Calculated properties

compound; space group; theory; remark; magnetic moment [μB per atom]
Cs3Te2S; C2/m; r²SCAN+rVV10; -; 0.00
intermetallic CaHg₃Sn; Pm3̄m, cubic; r2SCAN meta-GGA; -; 0.00
Sb(N₃)₃; R3̄, rhombohedral; r²SCAN+rVV10; -; 0.00
Cd(VO)₂(PO₄)₂; P2₁/c, monoclinic; r²SCAN+U; the magnetic order is undecided; 0.13
ordered Pd₃As₀.₀₆₂₅P₀.₉₃₇₅; Cm, monoclinic; r2SCAN meta-GGA; -; 0.00
intermetallic ScIr₂In; P4/mmm, tetragonal; r2SCAN meta-GGA; -; 0.00
silver tin telluride (Ag₂SnTe₃); Imm2, orthorhombic; r²SCAN+rVV10; -; 0.00
intermetallic Y₅Al₂Bi; I4/mcm, tetragonal; r²SCAN+rVV10; -; 0.00
intermetallic Mg₃Ag₄In; R3̄m, rhombohedral; r2SCAN meta-GGA; -; 0.00
Zr4Sn2CN; Pmma; r2SCAN meta-GGA; -; 0.00
Ac₂AsTe; Pmmn, orthorhombic; r²SCAN+rVV10; -; 0.00
intermetallic HfTiAl; P6₃/mmc, hexagonal; r2SCAN meta-GGA; -; 0.00
tin telluride (SnTe₃); P4/mmm, tetragonal; r²SCAN+rVV10; -; 0.00
AgIn₂AsS₂; I4̄m2, tetragonal; r2SCAN meta-GGA; -; 0.00
sodium strontium copper oxide (NaSr₁₅Cu₈O₂₄); C2, monoclinic; r²SCAN+U; -; 0.00
magnesium aluminum selenide (Mg₂Al₂Se₅); P3̄m1, trigonal; r²SCAN+rVV10; -; 0.00
Lu2Te4O11; C2/c; HSE06 hybrid DFT; -; 0.00
yttrium bismuth oxide (YBi₃O₆); Ia3̄, cubic; r2SCAN meta-GGA; -; 0.00
indium gallium aluminum phosphide (In₁₇GaAl₁₈P₃₆); Pm, monoclinic; r²SCANh; -; 0.00
gallium selenide (Ga₂Se₅); C2/m, monoclinic; HSE06+D3; -; 0.00
intermetallic La₂MgCu₂; P4/mbm, tetragonal; r2SCAN meta-GGA; -; 0.00
low-temperature monoclinic BaBiO₃; P2₁/c, monoclinic; r2SCAN meta-GGA; -; 0.00
lanthanum hafnium selenide (La₂HfSe₅); Pnma, orthorhombic; HSE06 hybrid DFT; -; 0.00
BaYZn3GaO7; P63mc; r2SCAN meta-GGA; -; 0.00